[HSE06 hybrid DFT] rock-salt TiC (Fm-3m), La substituting for Ti, 1 in 16: substitution energy = 7.68 eV
[r2SCAN+D3(BJ)-ATM] stannite Cu2HgSnTe4, W_{Cu} center, 1 in 8 (remark: doubtful): substitution energy = 3.35 eV
[GGA-PBEsol] KAs2 (C2/m), Ba_{K} center, 1 in 12: substitution energy = -0.44 eV
[r2SCAN+SOC] TaNb2W4Mo (Pmmm), Zr_{Nb} center, 1 in 8 (remark: doubtful: it includes the strain energy of another functional's geometry): substitution energy = 0.76 eV
[GGA-PBEsol] MoNi9Al2 (P4/mmm), Fe_{Ni} center (site 3 of 4), 1 in 36: substitution energy = 0.76 eV
[r2SCAN meta-GGA] LaPtNiAl (R3m), Ga_{Al} center, 1 in 8: substitution energy = 0.24 eV
[SevenNet-l3i5 (machine-learned potential)] Sc6MoAs2 (P-62m), Mn substituting for Sc (12-fold site), 1 in 18: substitution energy = 0.52 eV
[r2SCAN+D3(BJ)] Hf2SnS5Se (P3m1), Te_{Se} center, 1 in 4: substitution energy = 1.01 eV
[r2SCAN meta-GGA] MgPt5P (P4/mmm), Pb substituting for Mg, 1 in 4: substitution energy = 2.30 eV
[HSE06 hybrid DFT] Ti7As2S2 (Imm2), Cl_{S} center, 1 in 6: substitution energy = 2.58 eV
[revTPSS] W3MoS3Se5 (P3m1), Cl_{Se} center (site 1 of 5), 1 in 15 (remark: doubtful: it includes the strain energy of another functional's geometry): substitution energy = 1.30 eV
[r2SCAN meta-GGA] PdIn6 (P4/mmm), Sn_{In} center (site 1 of 3), 1 in 24: substitution energy = 0.31 eV
[GGA-PBEsol] ordered Ba0.5Sr1.5Zn (P4mm), La_{Sr} center (13-fold site), 1 in 12 (remark: doubtful): substitution energy = 0.11 eV
[BEEF-vdW] tetragonal SrTiO3, Cd_{Ti} center, 1 in 8 (remark: doubtful): substitution energy = 9.83 eV
[r2SCAN meta-GGA] La3Co3Sb (P63/m), Pb_{Sb} center, 1 in 4 (remark: doubtful: the cells may differ in a second way, such as a distortion that only some of them made, so their differences needn't come from the stated change): substitution energy = 0.98 eV
[GGA-PBEsol] CdHg4Te5 (Cm), Ga substituting for Hg (site 2 of 2), 1 in 12 (remark: doubtful): substitution energy = 0.17 eV
[mBEEF] YRuP (P-62m), Au substituting for Ru, 1 in 9 (remark: doubtful: it includes the strain energy of another functional's geometry): substitution energy = 0.49 eV
[r2SCAN meta-GGA] MgPd5Te (P4/mmm), Se_{Te} center, 1 in 4: substitution energy = 0.30 eV
[HSE06 hybrid DFT] cubic perovskite SrFeO3, Al_{Fe} center, 1 in 8 (remark: doubtful): substitution energy = -2.87 eV
[r2SCAN+rVV10] MgInCl3 (Pm-3m), Se_{Cl} center, 1 in 24 (remark: doubtful: the cell's symmetry or starting geometry may have kept it from a lower structure): substitution energy = 2.96 eV
[HSE06 hybrid DFT] matlockite-type CaHCl, Br_{Cl} center, 1 in 16: substitution energy = 0.51 eV
[HSE06 hybrid DFT] L12 TaRh3 (Pm-3m), Mo_{Rh} center, 1 in 24 (remark: doubtful: it includes the strain energy of another functional's geometry): substitution energy = 1.46 eV
[PET-MAD-S 1.6 (machine-learned potential)] Ga4BP5 (I-4m2), Ge_{P} center (site 2 of 3), 1 in 25: substitution energy = 1.38 eV
[vdW-DF] NbCo4Cu (F-43m), Zn_{Co} center, 1 in 16 (remark: doubtful: it includes the strain energy of another functional's geometry): substitution energy = -0.10 eV
[r2SCAN meta-GGA] BaPt4B4 (I4/m), Ga substituting for B, 1 in 12: substitution energy = 0.06 eV
[revTPSS] Bi4Si3O12 (I-43d), Se substituting for Si, 1 in 6 (remark: doubtful: it includes the strain energy of another functional's geometry): substitution energy = 7.69 eV
[HSE06 hybrid DFT] In3Ga2As3Sb2 (F222), Ge substituting for Ga, 1 in 6: substitution energy = 1.28 eV
[DFT-LDA] ScSb3S6 (P21/m), La substituting for Sc, 1 in 4 (remark: doubtful: it includes the strain energy of another functional's geometry): substitution energy = -0.75 eV
[PET-OMat-S (machine-learned potential)] La9AlSn2 (P4/mmm), Bi_{Sn} center, 1 in 4: substitution energy = -0.05 eV
[rVV10] HfZrSn2Se8 (P3m1), S_{Se} center (site 7 of 8), 1 in 32: substitution energy = -0.57 eV
[HSE06 hybrid DFT] CdAs2 (I4122), Mg_{Cd} center, 1 in 8 (remark: doubtful: it includes the strain energy of another functional's geometry): substitution energy = -0.79 eV
[GGA-PBEsol] Si4CGe3 (Pmm2), Sn_{C} center, 1 in 4: substitution energy = -0.57 eV